## trigonal Au3 C6 Co1 K1 N6 (space group P312)
HSEsol results
remark: doubtful: the run may have ended in a false, metastable or unconverged electronic or spin state
net spin moment: 0.06 Bohr magnetons per atom

## trigonal Hg5 Se4 Te1 (space group P3m1), -1.5% uniaxial strain along [0001]
BEEF-vdW results
volume per atom: 33.1 Å³/atom

## TaV2MoO6 (space group R3)
DFT-LDA results
remark: doubtful: the cells may differ in a second way, such as a distortion that only some of them made, so their differences needn't come from the stated change
net spin moment: 0.31 Bohr magnetons per atom

## monoclinic Mn2 Nb1 Te6 (space group C2/m)
GGA-PBEsol results
density of states within about 0.2 eV of the Fermi energy: 0.550 states/eV per atom
spin polarization ratio near the Fermi energy: -13.18 %
largest on-site spin moment: 3.173 μ_B

## α-Bi2O3 (space group P21/c), +2% uniaxial strain along [100], other dimensions held
r2SCAN meta-GGA results
avg. NN distance r_NN: 2.159 Å
smallest first-neighbour distance of bismuth: 2.131 Å
longest Bi–X distance (X = first-shell neighbor): 2.867 Å

## Ta2Nb7 (space group C2/m), at 8 GPa
HSE12s results
calculated electronic band gap: 0.00 eV

## cubic Br6 Tl1 V1 (space group F-43m)
GGA-PBEsol results
volume per atom: 31.1 Å³/atom

## K2NiF4-type Sr2SnO4 (space group I4/mmm), at 3 GPa
r2SCAN meta-GGA results
orientationally averaged effective hole mass (harmonic average): 1.366 m_e